decomposition of SiH2I2* to SiHI2* + H* over silicon-terminated tetragonal MoSi2(112) with preadsorbed oxygen (12.1 atoms/nm²), 1.24 nm² of surface per periodic cell by RPBE//rev-vdW-DF2 (remark: the surface itself rearranges; the layer has a lower arrangement that the search missed; may include a further rebuilding of the surface; the reactant is unbound in this method, so this means little) -> activation barrier from the adsorbed reactant 1.45 eV
the reaction Hacac* → acac* + H* on Sc/Si-terminated ScSi(010) (axes c < a < b), Hacac: acetylacetone (enol), acac: acetylacetonate by rev-vdW-DF2 (remark: this method missed its lab check; the program warned about an electronic state) -> activation barrier from the adsorbed reactant 0.78 eV, energy of the transition state relative to the gas-phase reactant -1.97 eV
reaction MoO2(acac)* → MoO(acac)* + O* on Mo(321), acac: acetylacetonate by optB88-vdW//rev-vdW-DF2 (remark: the same calculation in rev-vdW-DF2 missed its lab check) -> activation barrier from the adsorbed reactant 0.25 eV
the reaction CNH2* → CNH* + H* on Si-terminated C49-TiSi2(021) (axes a < c < b) by RPBE//rev-vdW-DF2 -> activation barrier from the adsorbed reactant 1.12 eV
elementary step RuO(CH2CHCHCH2)* + * → Ru(CH2CHCHCH2)* + O* on Ru(10-15) by RPBE//rev-vdW-DF2 (remark: a bond is so stretched that an adsorbate may be little more than its pieces) -> activation barrier from the adsorbed reactant 0.38 eV
surface reaction Al(CH3CH(CH2)CH3)3Cl(ads) → Al(CH3CH(CH2)CH3)3(ads) + Cl(ads) on RhAl(110) with mixed Al/Rh termination by RPBE//rev-vdW-DF2 (remark: the barrier may be too low, as DFT didn't follow the whole path) -> activation barrier from the adsorbed reactant 0.30 eV
CH3N* dissociation to CH3* and N* on β-Mo2N(001) (Mo/N termination) by RPBE//rev-vdW-DF2 -> activation barrier from the adsorbed reactant 1.10 eV
C2H5(a) → C2H4(a) + H(a) on the Al-terminated (100) face of RuAl by RPBE//rev-vdW-DF2 -> activation barrier from the adsorbed reactant 1.26 eV
dissociation of adsorbed SiH2F into adsorbed SiHF and adsorbed H on the Ru/Si-terminated (110) surface of CsCl-type RuSi by rev-vdW-DF2 (remark: this method missed its lab check) -> activation barrier from the adsorbed reactant 0.54 eV
the reaction C2* → 2 C* on Si-terminated NiSi2(111) by rev-vdW-DF2 (remark: this method missed its lab check; the surface itself rearranges; a much lower path may exist) -> activation barrier from the adsorbed reactant 2.83 eV
breakdown of CH2CO already adsorbed on rhodium (111) into CH2* and CO* by r2SCAN+rVV10//rev-vdW-DF2 (remark: the same calculation in rev-vdW-DF2 missed its lab check; the slab's lower magnetic state isn't used) -> activation barrier from the adsorbed reactant 0.55 eV, energy of the transition state relative to the gas-phase reactant -1.54 eV
the reaction CHCHC* → CCHC* + H* on Ir(211) by rev-vdW-DF2 (remark: this method missed its lab check) -> activation barrier from the adsorbed reactant 1.26 eV